DFT results

At the PBEsol+U level, ordered Sr0.5Ca0.5SnO3 [P4/mmm] (remark: doubtful) shows a mh* (harmonic average over directions) of 1.008 m_0.

According to DFT (PBE), ordered Ba0.5Sr0.5Zr0.5Ti0.5O3 [Pmmm] (under uniaxial strain of -2.4% in the [010] direction, other dimensions fixed) (remark: doubtful) has a mh* (harmonic average over directions) of 1.292 m_0.

According to DFT (LDA), ordered Sc0.6Ga0.2Al0.2N [Cm] (in the In3GaAlN5 lattice) (remark: doubtful) has a mh* (harmonic average over directions) of 0.744 m_0.

According to LDA (VWN), MgAl2SiO6 [P-3m1] (-3% isotropic strain within the (0001) plane) has a mh* (harmonic average over directions) of 1.173 m_0.

At the DFT (PBE) level, MgZn5O6 [Cm] (uniaxial strain ∥ [100]: -2.4%) shows a mh* (harmonic average over directions) of 0.602 m_0, an E(ε) − E(0) of 2.890 meV/atom and a σ (uniaxial, tension positive) of -2.884 GPa.

According to DFT (r2SCAN), a sheet of GeSb2STe3 (+3% uniaxial strain in its plane, at right angles to a shortest lattice vector, other dimensions held) (remark: doubtful: the k-points may have missed a band edge, or a crossing of bands) has a mh* (harmonic average over directions) of 0.326 m_0.

According to revPBE+D3, Mg2SnGeO6 [R3] (+2% uniaxial strain along [11-20], other dimensions held) (remark: doubtful) has a mh* (harmonic average over directions) of 2.019 m_0.

According to DFT (PBEsol), YLaSiGeO7 [P1] (remark: doubtful) has a mh* (harmonic average over directions) of 2.195 m_0.

According to GLLB-SC, Li2BiNbO6 [R3] has a mh* (harmonic average over directions) of 3.035 m_0.

According to DFT (PBEsol), K2AuAs [Cmcm] (remark: doubtful) has a mh* (harmonic average over directions) of 1.397 m_0.

At the PBE+D3 level, ordered SnS1.5Se0.5 [Ima2] (-1% isotropic strain within the (001) plane) (remark: doubtful) shows a mh* (harmonic average over directions) of 0.759 m_0.

According to DFT (PBE), LiAgTaNbO6 [R3] (in the NaLiTaNbO6 lattice) (remark: doubtful) has a mh* (harmonic average over directions) of 2.014 m_0.

At the DFT (PBEsol) level, Pb2ZrTiO6 [R3m] (+1.6% biaxial strain in the (0001) plane) shows a mh* (harmonic average over directions) of 0.628 m_0, an E(ε) − E(0) of 5.617 meV/atom and an average in-plane stress (tensile positive) of 4.425 GPa.

At the DFT (PBEsol) level, a free-standing 2D crystal of SnBrI shows a mh* (harmonic average over directions) of 1.059 m_0 and a mean in-plane stiffness (2D Young's modulus) of 15.33 N/m.

According to PBE+D3(BJ), SnSi4C5 [R3m] (+1.5% biaxial strain in the (10-10) plane) has a mh* (harmonic average over directions) of 0.575 m_0.

According to DFT (PBEsol), CsCdBr3 (cesium cadmium tribromide) [Pm-3m] (in the CsPbBr3 lattice) (remark: doubtful: the gap is so narrow that the bands may be inverted) has a mh* (harmonic average over directions) of 1.467 m_0.

At the LAK level, WMoS3Se [P3m1] (+2.4% biaxial strain in the (0001) plane) shows a mh* (harmonic average over directions) of 0.633 m_0.

According to mBJ, PbTi2SnO6 [P4/mmm] has a mh* (harmonic average over directions) of 0.521 m_0.

According to DFT (r2SCAN), HfGeO4 (hafnium germanate) [I41md] has a mh* (harmonic average over directions) of 1.754 m_0, a Hill shear modulus of 108.1 GPa, a polycrystalline Young's modulus (Hill) of 279.5 GPa, an elastic stiffness coefficient c11 of 430.0 GPa and an elastic stiffness coefficient c12 of 36.77 GPa.

At the DFT (PBEsol) level, Ta3N5 (tritantalum pentanitride) [Imm2] (-3% isotropic strain within the (001) plane) shows a mh* (harmonic average over directions) of 0.424 m_0, an E(ε) − E(0) of 37.29 meV/atom and an average in-plane stress (tensile positive) of -18.32 GPa.

At the DFT (PBE) level, GeTiO3 [Amm2] shows a mh* (harmonic average over directions) of 0.776 m_0.

At the DFT (PBEsol) level, modified spinel dimagnesium silicate (uniaxial strain ∥ [001]: -0.5%) (remark: doubtful) shows a mh* (harmonic average over directions) of 2.286 m_0.

According to WC, ScLuGa2O6 [P-3m1] has a mh* (harmonic average over directions) of 1.118 m_0.

According to DFT (LDA), PbAl2ZrO6 [I-42m] has a mh* (harmonic average over directions) of 0.749 m_0.